Relaxed structures from a DFT study of Ga on Si's site near the interface of amorphous SiO2 on amorphous InGaZnO4 (model 2)

They can include metastable forms and reference structures, such as a clean host or a free molecule. Learned potentials proposed many of the starting structures, and made any amorphous part.

A periodic cell (Ga21In20O150Si34Zn20, charge +1), relaxed in r2SCAN:
245
Lattice="11 0 0 0 11 0 0 0 26.7144" pbc="T T T"
O 4.757 3.159 0.001
In 8.377 5.714 0.037
In 0.019 9.04 0.088
Zn 9.026 1.168 0.232
O 6.99 1.423 0.196
O 3.555 9.058 0.175
O 7.241 3.919 0.55
Zn 10.745 3.51 0.61
O 6.724 6.872 0.738
O 6.839 9.454 0.91
Zn 5.893 0.113 0.961
Ga 2.569 10.523 1.124
O 9.758 10.575 1.05
Zn 2.679 7.58 1.256
O 9.776 7.875 1.363
Zn 2.361 2.544 1.716
O 3.959 6.236 1.682
O 4.245 0.055 1.821
O 9.554 2.413 1.797
O 1.461 9.188 1.833
O 1.032 4.07 2.021
O 9.087 5.341 2.067
O 1.642 0.845 2.21
Zn 10.718 6.546 2.338
In 8.486 9.231 2.306
Zn 10.572 0.745 2.47
In 7.899 3.431 2.587
In 5.729 6.644 2.575
O 1.498 6.843 2.93
O 3.511 3.305 2.996
In 2.832 5.238 3.171
O 6.614 2.02 3.417
O 7.469 7.637 3.454
Ga 4.581 10.255 3.483
O 6.761 5.065 3.628
O 8.969 10.854 3.558
Ga 1.621 8.593 3.652
O 3.533 8.757 3.712
In 0.065 3.613 3.796
Ga 8.502 5.984 3.814
O 6.394 10.191 3.759
Zn 4.813 2.386 4.028
O 0.135 1.625 4.238
Zn 1.926 0.858 4.323
O 9.146 4.057 4.39
O 4.436 6.242 4.4
O 10.079 6.724 4.411
O 3.88 0.611 4.528
Ga 7.343 0.679 4.476
O 0.891 10.02 4.634
O 1.538 4.659 5.061
Zn 6.903 8.657 5.122
Zn 10.071 0.027 5.181
Ga 5.734 5.138 5.311
Ga 3.721 7.702 5.437
O 1.793 7.785 5.537
O 4.575 3.633 5.614
O 8.664 1.319 5.692
O 5.047 9.001 5.941
O 8.379 9.555 6.034
Ga 2.759 3.641 6.112
In 0.234 6.336 6.13
O 6.638 6.733 6.106
O 6.214 0.959 6.233
O 2.294 1.835 6.208
In 9.036 3.273 6.414
O 7.047 4.226 6.379
In 4.359 0.024 6.531
Ga 1.104 9.474 6.476
O 10.991 10.986 6.921
O 3.966 6.663 7.011
O 9.542 5.316 7.092
Zn 6.122 2.719 7.242
Zn 7.875 0.422 7.341
Ga 7.739 5.807 7.3
O 2.702 9.9 7.258
Ga 0.873 1.517 7.401
O 10.862 3.04 7.44
O 10.873 8.324 7.426
Zn 5.555 7.725 7.487
Ga 9.053 8.842 7.563
O 2.786 4.116 7.878
O 7.984 2.308 8.132
O 1.046 6.092 8.18
O 8.204 7.405 8.321
Ga 2.948 5.971 8.354
O 4.415 0.664 8.575
Zn 0.026 4.496 8.741
O 8.362 10.135 8.741
Zn 3.359 2.519 8.842
O 5.366 3.105 8.977
O 7.171 5.253 9.028
O 5.405 8.799 8.985
O 1.686 1.473 9.055
Ga 0.642 7.838 9.23
In 3.519 9.734 9.188
O 2.552 7.756 9.512
Ga 8.573 2.707 9.826
O 4.138 5.764 9.797
Ga 8.682 6.191 9.817
Ga 5.647 4.694 9.916
O 0.483 9.621 9.96
Zn 9.783 10.586 10.033
O 9.964 1.523 10.075
O 9.451 4.396 10.163
O 10.293 7.105 10.232
In 6.968 8.947 10.31
In 5.277 1.371 10.452
Ga 0.683 2.008 10.489
O 3.676 2.679 10.808
O 1.008 3.842 10.774
O 7.329 2.155 11.094
Ga 3.658 7.084 11.123
O 7.809 7.138 11.129
O 3.456 10.602 11.061
O 6.056 10.635 11.254
O 8.674 9.774 11.489
Ga 2.702 3.947 11.633
O 5.922 4.766 11.729
In 1.513 10.147 11.698
O 5.242 7.899 11.827
Zn 10.51 4.618 11.943
O 0.894 1.147 12.073
O 2.945 5.697 12.229
O 2.633 8.265 12.229
In 9.557 8.002 12.307
In 7.509 0.336 12.524
Zn 6.947 3.416 12.665
O 10.767 6.325 12.723
In 6.636 6.447 12.8
In 4.293 9.612 12.81
Zn 1.433 7.051 13.159
O 0.261 9.122 13.196
O 6.094 1.907 13.433
O 2.575 3.41 13.384
O 10.334 3.501 13.641
O 8.062 4.714 13.579
O 8.101 7.566 13.744
O 2.412 10.474 13.765
O 8.891 0.697 13.893
In 0.934 2.114 13.911
O 5.626 10.539 14.062
In 3.402 5.066 14.3
O 5.177 6.238 14.384
Si 1.065 9.886 14.428
Si 9.168 4.129 14.644
Si 5.565 1.034 14.704
O 0.187 0.195 14.905
O 2.029 6.473 15.045
O 4.095 1.504 15.199
Si 9.542 10.952 15.151
O 9.345 9.396 15.307
O 8.379 3.032 15.541
Ga 8.14 8.075 15.513
O 3.834 8.262 15.454
O 1.661 2.606 15.725
O 9.842 5.133 15.743
Si 5.157 7.318 15.659
O 1.279 8.908 15.678
O 6.364 8.3 15.772
O 6.568 1.17 15.966
Si 2.373 7.772 15.995
Si 3.175 2.426 16.145
O 3.953 3.957 16.154
O 9.147 0.721 16.511
Si 7.956 1.806 16.508
O 4.838 6.318 16.904
O 8.506 7.034 16.918
Si 9.438 5.787 17.204
Si 4.744 4.789 17.383
O 6.193 4.188 17.625
O 2.422 7.578 17.578
O 3.17 1.904 17.655
O 7.788 2.247 18.048
O 10.696 6.255 18.136
O 8.7 4.699 18.151
O 0.756 0.788 18.415
Si 7.475 3.749 18.53
O 3.863 4.649 18.707
Si 2.038 1.762 18.794
Si 2.584 7.919 19.152
O 1.434 3.186 19.259
O 9.876 9.782 19.271
O 3.02 9.445 19.448
Si 10.869 0.053 19.571
Si 10.908 6.563 19.719
O 3.717 7.002 19.817
O 1.198 7.524 19.863
O 2.912 1.071 19.975
O 7.197 3.78 20.111
Si 3.858 5.438 20.132
O 9.949 1.136 20.377
O 9.727 7.428 20.445
O 0.129 5.143 20.499
Si 2.58 10.587 20.519
Si 1.279 4.007 20.647
Si 9.314 8.985 20.613
O 0.982 10.5 20.627
O 5.246 5.332 20.894
O 2.663 4.785 20.991
O 7.724 9.044 20.995
Si 6.472 4.438 21.393
Si 9.43 0.584 21.82
O 1.034 2.891 21.802
O 9.85 9.97 21.857
O 7.808 0.533 21.955
O 3.212 10.455 21.976
O 7.445 5.413 22.204
Si 7.27 10.004 22.249
O 5.857 3.252 22.299
O 5.678 9.882 22.353
O 10.089 1.517 22.962
Si 4.406 10.597 23.027
Si 0.511 2.268 23.187
O 4.845 1.099 23.415
O 9.675 4.946 23.41
O 8.878 7.363 23.387
Si 8.312 5.835 23.491
Si 5.292 2.62 23.643
O 7.858 9.686 23.742
O 1.42 1.208 24.048
O 3.946 3.366 24.227
O 0.537 3.468 24.268
O 0.968 6.009 24.313
Si 8.9 8.629 24.394
O 3.89 9.898 24.386
Si 10.822 4.879 24.512
O 6.446 2.781 24.788
O 7.56 5.579 24.874
O 3.248 7.332 24.862
O 10.318 9.178 24.878
Si 2.072 6.372 25.435
Si 4.026 8.657 25.392
O 5.612 8.333 25.47
Si 1.215 1.262 25.665
Si 3.463 3.521 25.754
O 8.201 8.111 25.807
O 2.751 4.953 25.977
O 10.252 4.902 26.059
O 10.791 1.819 26.211
O 2.38 2.355 26.298
O 1.539 10.81 26.302
Si 6.357 2.873 26.4
O 1.311 7.158 26.63
Si 6.775 8.222 26.551

A periodic cell (Ga21In20O150Si34Zn20, net moment 1 μB), relaxed in r2SCAN:
245
Lattice="11 0 0 0 11 0 0 0 26.7144" pbc="T T T"
In 8.402 5.752 0.072
In 0.016 9.027 0.079
O 7.011 1.425 0.163
O 3.549 9.044 0.157
Zn 9.043 1.155 0.253
O 7.271 3.923 0.53
Zn 10.752 3.506 0.619
O 6.718 6.88 0.744
O 6.836 9.462 0.905
Zn 5.922 0.141 0.981
O 9.767 10.545 1.009
Ga 2.571 10.508 1.122
Zn 2.686 7.558 1.247
O 9.763 7.82 1.319
Zn 2.377 2.54 1.734
O 3.982 6.239 1.696
O 4.256 0.042 1.798
O 9.567 2.412 1.809
O 1.467 9.165 1.826
O 1.044 4.071 2.014
O 9.091 5.33 2.092
O 1.649 0.839 2.171
Zn 10.731 6.551 2.349
In 8.517 9.233 2.282
Zn 10.589 0.72 2.458
In 7.916 3.446 2.592
In 5.744 6.662 2.601
O 3.551 3.322 2.974
O 1.507 6.828 2.955
In 2.86 5.24 3.186
O 6.63 2.008 3.362
O 7.491 7.648 3.462
Ga 4.59 10.266 3.471
Ga 1.649 8.588 3.649
O 8.958 10.821 3.561
O 6.778 5.074 3.657
O 3.559 8.758 3.705
In 0.066 3.604 3.78
Ga 8.514 5.992 3.84
O 6.392 10.198 3.761
Zn 4.85 2.403 4.014
Zn 1.935 0.832 4.272
O 0.179 1.641 4.256
Ga 7.383 0.684 4.44
O 9.168 4.085 4.421
O 4.472 6.262 4.42
O 10.087 6.754 4.426
O 3.879 0.637 4.486
O 0.934 10.018 4.623
O 1.563 4.635 5.059
Zn 6.922 8.698 5.122
Zn 10.101 0.113 5.164
Ga 5.763 5.163 5.35
Ga 3.749 7.727 5.446
O 1.824 7.789 5.545
O 4.604 3.646 5.594
O 8.651 1.371 5.66
O 5.051 9.031 5.96
Ga 2.791 3.61 6.101
In 0.284 6.322 6.088
O 6.708 6.775 6.136
O 8.323 9.595 6.14
O 6.191 0.981 6.218
O 2.354 1.806 6.273
In 9.053 3.268 6.442
O 7.064 4.265 6.441
In 4.321 0.09 6.498
Ga 1.111 9.497 6.465
O 10.995 10.986 6.936
O 4.039 6.669 7.01
O 9.582 5.32 7.138
Zn 7.859 0.401 7.296
Zn 6.147 2.71 7.252
Ga 7.78 5.842 7.348
O 2.711 9.907 7.255
Ga 0.88 1.515 7.417
O 10.886 3.054 7.499
Zn 5.602 7.771 7.482
O 10.904 8.35 7.471
Ga 9.089 8.882 7.615
O 2.848 4.101 7.86
O 8.023 2.271 8.133
O 1.138 6.111 8.08
Ga 3.005 5.931 8.303
O 8.326 7.414 8.411
O 4.434 0.66 8.565
Zn 10.965 4.611 8.731
Zn 3.326 2.497 8.837
O 8.357 10.14 8.824
O 5.412 3.093 8.995
O 5.443 8.765 9.036
O 1.659 1.404 9.09
O 7.126 5.375 9.076
Ga 0.699 7.806 9.205
In 3.58 9.748 9.153
O 2.586 7.809 9.514
Ga 8.543 2.661 9.829
O 4.113 5.756 9.806
Ga 5.624 4.676 9.899
Ga 8.674 6.181 9.898
O 10.557 6.603 10.078
Zn 9.776 10.599 10.095
O 9.941 1.515 10.171
O 9.335 4.343 10.225
O 0.334 9.436 10.154
In 7.021 8.986 10.328
In 5.24 1.39 10.428
Ga 0.672 2.026 10.485
O 3.649 2.708 10.811
O 0.983 3.854 10.794
O 3.461 10.659 11.02
O 7.279 2.151 11.104
Ga 3.687 7.122 11.088
O 7.984 7.243 11.229
O 6.029 10.65 11.311
Ga 2.695 3.987 11.617
O 8.644 9.87 11.614
O 5.89 4.8 11.724
In 1.556 10.156 11.693
O 5.304 7.897 11.815
Zn 10.466 4.664 11.877
O 0.906 1.146 12.074
O 2.897 5.762 12.207
O 2.728 8.338 12.212
O 10.726 6.539 12.382
In 7.498 0.455 12.535
Zn 6.906 3.435 12.635
In 9.444 8.257 12.678
In 4.393 9.694 12.726
In 6.637 6.445 12.781
Zn 1.435 7.152 13.055
O 0.367 9.078 13.288
O 2.567 3.481 13.389
O 6.072 1.95 13.477
O 8.046 4.714 13.528
O 10.404 3.702 13.65
O 9 0.98 13.766
In 0.911 2.196 13.845
O 2.476 10.51 13.771
O 8.047 7.413 13.92
O 5.651 10.564 14.129
In 3.368 5.154 14.27
O 5.172 6.276 14.418
Si 1.153 9.943 14.47
Si 9.159 4.216 14.617
Si 5.56 1.071 14.747
O 9.108 9.55 14.84
O 0.187 0.211 14.862
Si 9.533 0.083 14.979
O 1.96 6.573 14.981
O 4.082 1.521 15.23
O 8.451 3.069 15.509
O 3.847 8.232 15.582
Ga 8.103 8.196 15.576
O 1.584 2.54 15.703
O 9.72 5.284 15.723
Si 5.164 7.286 15.745
O 1.335 9.022 15.774
O 6.571 1.271 16.006
Si 2.349 7.792 16.023
O 6.363 8.263 15.985
Si 3.101 2.432 16.121
O 3.823 3.988 16.133
O 9.108 0.685 16.415
Si 8.002 1.865 16.482
O 4.908 6.233 16.961
O 8.934 7.454 16.962
Si 9.388 5.95 17.194
Si 4.631 4.717 17.403
O 3.11 1.945 17.645
O 2.357 7.476 17.594
O 5.965 3.909 17.717
O 7.981 2.389 18.006
O 8.268 5.05 17.952
O 10.631 6.024 18.245
O 0.722 0.771 18.419
Si 7.397 3.817 18.487
O 3.696 4.679 18.696
Si 2 1.753 18.795
Si 2.525 7.867 19.162
O 1.391 3.162 19.299
O 9.871 9.748 19.28
O 2.954 9.404 19.417
Si 10.851 0.028 19.583
Si 10.865 6.481 19.785
O 2.904 1.034 19.936
O 3.659 6.987 19.877
O 1.138 7.471 19.867
O 7.276 3.822 20.092
Si 3.81 5.412 20.143
O 9.927 1.109 20.385
O 9.686 7.384 20.46
Si 2.566 10.56 20.499
O 0.12 5.1 20.621
Si 9.298 8.951 20.619
O 0.969 10.49 20.639
Si 1.272 3.959 20.705
O 5.248 5.275 20.8
O 2.661 4.733 21.045
O 7.709 9.022 20.99
Si 6.48 4.424 21.369
Si 9.413 0.554 21.828
O 1.043 2.811 21.822
O 7.791 0.509 21.943
O 9.837 9.94 21.857
O 3.225 10.43 21.941
O 7.397 5.41 22.23
O 5.858 3.224 22.255
O 5.671 9.846 22.348
Si 7.261 9.979 22.252
O 10.069 1.48 22.975
Si 4.404 10.579 23.014
Si 0.493 2.228 23.213
O 4.857 1.081 23.38
O 9.652 4.946 23.413
O 8.839 7.358 23.374
Si 8.286 5.829 23.51
Si 5.305 2.604 23.618
O 7.862 9.685 23.739
O 1.413 1.182 24.061
O 3.96 3.346 24.202
O 0.506 3.452 24.256
O 0.968 5.984 24.3
Si 8.896 8.616 24.394
O 3.878 9.886 24.366
Si 10.807 4.869 24.512
O 6.465 2.779 24.753
O 3.246 7.322 24.835
O 7.562 5.582 24.905
O 10.33 9.129 24.854
Si 2.078 6.355 25.419
Si 4.019 8.647 25.383
O 5.608 8.329 25.458
Si 1.23 1.247 25.684
Si 3.483 3.505 25.736
O 8.187 8.117 25.801
O 2.771 4.938 25.946
O 10.25 4.896 26.058
O 10.811 1.818 26.22
O 2.407 2.34 26.279
O 1.549 10.786 26.29
Si 6.39 2.881 26.375
O 1.321 7.134 26.617
Si 6.763 8.228 26.553
O 4.787 3.16 26.683

A periodic cell (Ga21In20O150Si34Zn20, charge -1), relaxed in r2SCAN:
245
Lattice="11 0 0 0 11 0 0 0 26.7144" pbc="T T T"
In 8.406 5.765 0.086
In 0.008 9.03 0.075
Zn 9.031 1.15 0.242
O 6.991 1.435 0.179
O 3.54 9.06 0.158
O 7.248 3.942 0.543
Zn 10.735 3.503 0.628
O 6.718 6.9 0.734
O 6.832 9.482 0.906
O 9.761 10.542 0.997
Zn 5.921 0.165 1.051
Ga 2.552 10.525 1.12
Zn 2.676 7.575 1.258
O 9.746 7.812 1.304
O 3.967 6.243 1.683
O 4.232 0.047 1.816
O 9.534 2.403 1.781
Zn 2.353 2.544 1.753
O 1.447 9.178 1.819
O 1.019 4.068 2.03
O 9.08 5.325 2.088
O 1.628 0.845 2.173
In 8.508 9.232 2.281
Zn 10.71 6.551 2.361
Zn 10.567 0.733 2.46
In 7.897 3.431 2.595
In 5.727 6.661 2.588
O 1.494 6.836 2.935
O 3.554 3.337 2.952
In 2.843 5.247 3.19
O 6.596 1.998 3.363
O 7.474 7.642 3.447
Ga 4.557 10.262 3.492
O 8.933 10.838 3.535
O 6.75 5.068 3.634
Ga 1.621 8.589 3.649
O 3.527 8.753 3.699
O 6.365 10.199 3.744
In 0.065 3.623 3.822
Ga 8.491 5.981 3.835
Zn 4.813 2.396 4.032
O 0.149 1.645 4.246
Zn 1.908 0.84 4.303
Ga 7.354 0.674 4.448
O 9.137 4.071 4.398
O 4.434 6.263 4.405
O 10.072 6.732 4.412
O 3.857 0.631 4.511
O 0.909 10.02 4.618
O 1.544 4.657 5.07
Zn 6.887 8.682 5.109
Zn 10.068 0.091 5.161
Ga 5.721 5.146 5.324
Ga 3.714 7.72 5.451
O 1.789 7.784 5.537
O 4.552 3.654 5.59
O 8.63 1.364 5.656
O 5.029 9.024 5.939
Ga 2.754 3.634 6.139
In 0.229 6.352 6.137
O 6.636 6.74 6.097
O 8.329 9.581 6.05
O 6.178 0.978 6.229
O 2.331 1.821 6.264
In 9.03 3.267 6.427
O 7.029 4.232 6.393
In 4.313 0.078 6.531
Ga 1.085 9.496 6.468
O 10.984 10.99 6.926
O 3.972 6.676 7.017
O 9.535 5.322 7.092
Zn 7.86 0.424 7.303
Zn 6.145 2.709 7.282
Ga 7.727 5.812 7.303
O 2.694 9.891 7.254
Ga 0.874 1.508 7.422
O 10.888 3.054 7.42
O 10.857 8.327 7.41
Zn 5.564 7.752 7.479
Ga 9.038 8.859 7.553
O 2.797 4.137 7.893
O 8.028 2.303 8.136
O 1.044 6.104 8.178
O 8.188 7.42 8.307
Ga 2.953 5.983 8.361
O 4.404 0.659 8.584
Zn 0.013 4.508 8.728
O 8.359 10.148 8.745
Zn 3.332 2.529 8.866
O 5.393 3.102 9.008
O 7.176 5.266 9.038
O 5.403 8.787 9.004
O 1.659 1.463 9.085
Ga 0.632 7.843 9.223
In 3.523 9.742 9.182
O 2.548 7.759 9.514
Ga 8.582 2.718 9.828
O 4.148 5.779 9.803
Ga 8.687 6.214 9.806
Ga 5.649 4.691 9.921
O 0.491 9.627 9.95
Zn 9.797 10.597 10.016
O 9.96 1.533 10.124
O 9.462 4.41 10.155
O 10.291 7.114 10.223
In 6.995 8.981 10.288
In 5.274 1.396 10.438
Ga 0.681 2.019 10.519
O 3.661 2.665 10.841
O 1.009 3.85 10.813
O 7.349 2.173 11.115
Ga 3.649 7.095 11.124
O 7.804 7.157 11.12
O 3.448 10.599 11.062
O 6.062 10.658 11.251
O 8.691 9.785 11.486
Ga 2.708 3.933 11.662
O 5.92 4.784 11.742
In 1.508 10.148 11.697
O 5.226 7.905 11.842
Zn 10.525 4.679 11.941
O 0.901 1.151 12.102
O 2.95 5.698 12.231
O 2.615 8.265 12.238
In 9.56 7.987 12.306
In 7.544 0.36 12.492
Zn 6.95 3.435 12.67
O 10.715 6.326 12.833
In 6.634 6.476 12.791
In 4.293 9.627 12.791
Zn 1.407 7.038 13.134
O 0.237 9.165 13.2
O 2.568 3.437 13.429
O 6.125 1.911 13.452
O 10.317 3.486 13.645
O 8.056 4.74 13.599
O 8.049 7.654 13.733
O 2.414 10.481 13.779
O 8.861 0.662 13.94
In 0.93 2.132 13.928
O 5.604 10.535 14.076
In 3.417 5.103 14.288
O 5.194 6.265 14.413
Si 1.062 9.899 14.427
Si 9.167 4.134 14.641
Si 5.578 1.029 14.702
O 0.185 0.202 14.931
O 2.038 6.475 15.066
O 4.114 1.526 15.201
Si 9.546 10.944 15.19
O 9.363 9.395 15.411
O 8.357 3.049 15.549
Ga 8.129 8.088 15.51
O 3.835 8.281 15.481
Si 5.161 7.344 15.685
O 1.277 8.916 15.679
O 1.657 2.572 15.761
O 9.862 5.106 15.762
O 6.363 8.323 15.848
O 6.569 1.155 15.983
Si 2.37 7.781 15.991
Si 3.183 2.437 16.139
O 3.948 3.975 16.161
O 9.161 0.75 16.538
Si 7.952 1.814 16.506
O 4.827 6.338 16.929
O 8.49 7.009 16.899
Si 9.438 5.782 17.196
Si 4.741 4.803 17.381
O 6.196 4.214 17.626
O 2.41 7.591 17.583
O 3.206 1.926 17.661
O 7.772 2.258 18.051
O 10.694 6.267 18.132
O 8.71 4.706 18.174
O 0.779 0.797 18.403
Si 7.473 3.763 18.528
O 3.874 4.653 18.718
Si 2.058 1.778 18.778
Si 2.581 7.927 19.149
O 1.442 3.196 19.252
O 9.893 9.791 19.254
O 3.022 9.453 19.449
Si 10.883 0.066 19.552
Si 10.907 6.571 19.71
O 3.714 7.012 19.822
O 1.198 7.531 19.87
O 2.921 1.085 19.969
O 7.186 3.796 20.111
Si 3.859 5.447 20.136
O 9.957 1.15 20.352
O 9.728 7.441 20.436
O 0.129 5.149 20.49
Si 2.587 10.603 20.512
Si 1.279 4.014 20.64
Si 9.32 8.999 20.594
O 0.989 10.518 20.62
O 5.239 5.346 20.915
O 2.659 4.795 20.991
O 7.729 9.063 20.97
Si 6.461 4.436 21.402
Si 9.432 0.6 21.794
O 1.032 2.894 21.79
O 9.854 9.988 21.833
O 7.81 0.551 21.916
O 3.225 10.474 21.965
O 7.429 5.391 22.24
Si 7.278 10.022 22.23
O 5.839 3.235 22.284
O 5.686 9.892 22.334
O 10.084 1.532 22.939
Si 4.415 10.599 23.024
Si 0.509 2.277 23.182
O 4.863 1.094 23.425
O 9.678 4.978 23.414
O 8.825 7.383 23.363
Si 8.303 5.845 23.514
Si 5.295 2.622 23.649
O 7.879 9.723 23.716
O 1.414 1.216 24.035
O 3.947 3.363 24.219
O 0.528 3.48 24.249
O 0.978 6.008 24.303
Si 8.895 8.642 24.382
O 3.884 9.886 24.362
Si 10.823 4.891 24.52
O 6.458 2.806 24.777
O 3.257 7.329 24.841
O 10.336 9.137 24.841
O 7.586 5.601 24.913
Si 2.082 6.373 25.427
Si 4.021 8.659 25.39
O 5.608 8.346 25.459
Si 1.218 1.265 25.662
Si 3.467 3.518 25.753
O 8.182 8.159 25.789
O 2.762 4.954 25.961
O 10.261 4.906 26.063
O 10.793 1.827 26.192
O 2.385 2.356 26.277
O 1.546 10.807 26.271
Si 6.373 2.892 26.397
O 1.319 7.157 26.615
Si 6.764 8.253 26.553
O 4.768 3.165 26.698

A periodic cell (Ga21In20O150Si34Zn20, charge -1), relaxed in r2SCAN:
245
Lattice="11 0 0 0 11 0 0 0 26.7144" pbc="T T T"
In 8.392 5.781 0.068
In 0.002 9.055 0.065
O 6.992 1.45 0.171
O 3.534 9.074 0.156
Zn 9.024 1.178 0.254
O 7.247 3.955 0.526
Zn 10.731 3.527 0.616
O 6.702 6.912 0.721
O 6.833 9.498 0.891
Zn 5.919 0.176 1.032
O 9.756 10.568 0.999
Ga 2.55 10.537 1.126
Zn 2.667 7.588 1.251
O 9.74 7.84 1.284
Zn 2.356 2.551 1.75
O 3.966 6.26 1.664
O 4.232 0.08 1.803
O 9.54 2.433 1.793
O 1.442 9.193 1.818
O 1.025 4.083 2.004
O 9.077 5.352 2.07
O 1.625 0.858 2.176
Zn 10.716 6.584 2.329
In 8.51 9.259 2.274
Zn 10.566 0.745 2.468
In 7.894 3.469 2.591
In 5.723 6.688 2.579
O 3.573 3.358 2.916
O 1.499 6.854 2.931
In 2.85 5.26 3.168
O 6.606 2.029 3.355
O 7.474 7.68 3.425
Ga 4.566 10.305 3.481
O 8.935 10.855 3.549
O 6.756 5.101 3.629
Ga 1.639 8.618 3.646
O 3.551 8.788 3.673
O 6.373 10.241 3.737
In 0.046 3.631 3.777
Ga 8.489 6.017 3.821
Zn 4.823 2.432 4.013
O 0.143 1.667 4.245
Zn 1.9 0.861 4.315
O 9.143 4.115 4.396
O 4.454 6.295 4.381
O 10.071 6.801 4.355
O 3.854 0.667 4.505
Ga 7.358 0.717 4.455
O 0.903 10.046 4.619
O 1.554 4.654 5.021
Zn 6.92 8.731 5.091
Zn 10.062 0.126 5.173
Ga 5.731 5.195 5.335
Ga 3.748 7.753 5.43
O 1.831 7.829 5.499
O 4.559 3.687 5.559
O 8.635 1.415 5.661
O 5.047 9.063 5.93
In 0.27 6.381 6.011
Ga 2.763 3.643 6.11
O 6.718 6.801 6.056
O 8.319 9.638 6.101
O 6.18 1.008 6.221
O 2.294 1.846 6.261
In 9.029 3.314 6.446
O 7.027 4.286 6.417
In 4.317 0.099 6.517
Ga 1.075 9.53 6.468
O 10.979 0.033 6.935
O 9.553 5.377 7.021
O 4.102 6.671 6.964
O 2.694 9.899 7.24
Zn 7.862 0.445 7.319
Zn 6.153 2.737 7.274
Ga 7.767 5.887 7.309
Ga 0.84 1.569 7.439
Zn 5.649 7.802 7.449
O 10.847 8.362 7.405
O 10.864 3.128 7.519
Ga 9.03 8.89 7.598
O 2.865 4.116 7.868
O 1.233 6.173 7.889
O 8.022 2.31 8.15
Ga 3.051 5.968 8.27
O 8.193 7.461 8.38
O 4.392 0.648 8.573
Zn 0 4.743 8.639
O 8.32 10.159 8.805
Zn 3.303 2.506 8.861
O 5.396 3.078 9.005
O 7.135 5.328 9.014
O 5.419 8.777 9.003
O 1.623 1.435 9.099
Ga 0.622 7.703 9.143
In 3.544 9.709 9.147
O 2.537 7.759 9.51
O 10.493 6.355 9.749
O 4.155 5.781 9.773
Ga 8.517 2.63 9.884
Ga 5.636 4.671 9.89
Ga 8.653 6.081 9.9
O 9.919 1.461 10.141
Zn 9.722 10.546 10.121
O 0.234 9.301 10.15
In 6.982 8.923 10.33
In 5.227 1.364 10.431
Ga 0.621 2.024 10.512
O 9.125 4.276 10.496
O 3.636 2.676 10.827
O 0.944 3.831 10.855
O 3.376 10.599 11.004
O 7.242 2.046 11.123
Ga 3.648 7.086 11.092
O 7.971 7.182 11.201
O 5.955 10.593 11.305
Ga 2.657 3.927 11.649
O 8.592 9.798 11.621
O 5.917 4.76 11.708
In 1.478 10.094 11.664
O 5.269 7.868 11.795
Zn 10.439 4.733 11.924
O 0.872 1.11 12.081
O 2.919 5.702 12.201
O 2.677 8.279 12.237
In 7.422 0.352 12.571
Zn 6.959 3.399 12.617
O 10.681 6.479 12.647
In 9.455 8.149 12.651
In 4.327 9.662 12.723
In 6.616 6.413 12.776
Zn 1.388 7.09 13.083
O 0.307 9.152 13.248
O 2.554 3.443 13.426
O 6.062 1.955 13.5
O 7.986 4.702 13.624
O 10.34 3.613 13.688
O 8.899 0.848 13.841
O 2.46 10.496 13.773
In 0.879 2.17 13.866
O 7.927 7.52 13.883
O 5.628 10.556 14.096
In 3.363 5.136 14.27
O 5.148 6.289 14.419
Si 1.119 9.945 14.448
Si 5.545 1.055 14.743
Si 9.133 4.173 14.659
O 0.17 0.218 14.892
O 1.976 6.526 15.033
O 9.209 9.454 15.022
Si 9.52 0.012 15.052
O 4.069 1.493 15.241
O 8.426 3.038 15.58
Ga 8.057 8.158 15.591
O 3.813 8.264 15.56
O 1.581 2.531 15.727
Si 5.128 7.314 15.732
O 1.285 8.987 15.732
O 9.724 5.235 15.761
O 6.548 1.208 16.016
Si 2.328 7.791 16.012
O 6.315 8.296 16.003
Si 3.102 2.425 16.122
O 3.845 3.972 16.137
O 9.099 0.655 16.477
Si 7.969 1.81 16.512
O 4.84 6.263 16.951
O 8.736 7.32 17.011
Si 9.39 5.894 17.224
Si 4.652 4.734 17.384
O 2.339 7.535 17.598
O 3.126 1.948 17.655
O 6.04 4.006 17.657
O 7.886 2.295 18.053
O 8.443 4.9 18.089
O 10.673 6.125 18.213
O 0.722 0.794 18.41
Si 7.407 3.764 18.51
O 3.763 4.649 18.711
Si 1.999 1.776 18.786
Si 2.53 7.899 19.159
O 1.385 3.188 19.281
O 9.857 9.777 19.266
O 2.97 9.43 19.438
Si 10.842 0.053 19.566
Si 10.876 6.528 19.769
O 3.67 6.997 19.839
O 1.155 7.506 19.897
O 2.884 1.067 19.95
O 7.192 3.778 20.106
Si 3.818 5.429 20.135
O 9.922 1.137 20.37
O 9.69 7.419 20.453
Si 2.553 10.588 20.502
O 0.108 5.131 20.588
Si 9.287 8.981 20.605
O 0.956 10.505 20.624
Si 1.259 3.991 20.682
O 5.23 5.321 20.855
O 2.646 4.767 21.022
O 7.696 9.052 20.976
Si 6.451 4.43 21.383
Si 9.402 0.585 21.811
O 1.027 2.848 21.808
O 9.823 9.972 21.844
O 7.78 0.54 21.925
O 3.202 10.466 21.95
O 7.406 5.398 22.221
Si 7.247 10.012 22.236
O 5.82 3.241 22.274
O 5.655 9.883 22.336
O 10.057 1.513 22.957
Si 4.386 10.601 23.016
Si 0.483 2.258 23.199
O 4.838 1.097 23.405
O 9.661 4.982 23.401
O 8.814 7.385 23.352
Si 8.284 5.848 23.498
Si 5.278 2.623 23.638
O 7.85 9.715 23.721
O 1.395 1.206 24.049
O 3.933 3.367 24.212
O 0.502 3.479 24.245
O 0.97 6.008 24.295
Si 8.881 8.642 24.375
O 3.853 9.896 24.358
Si 10.807 4.896 24.507
O 6.444 2.801 24.763
O 3.247 7.336 24.842
O 10.318 9.148 24.833
O 7.565 5.601 24.895
Si 2.07 6.378 25.423
O 5.597 8.369 25.449
Si 4.007 8.67 25.387
Si 1.208 1.27 25.675
Si 3.459 3.524 25.748
O 8.17 8.148 25.779
O 10.243 4.92 26.048
O 2.749 4.958 25.954
O 10.787 1.841 26.201
O 2.382 2.358 26.275
O 1.532 10.811 26.282
Si 6.369 2.903 26.385
Si 6.753 8.265 26.543
O 1.307 7.166 26.608
O 4.765 3.177 26.687
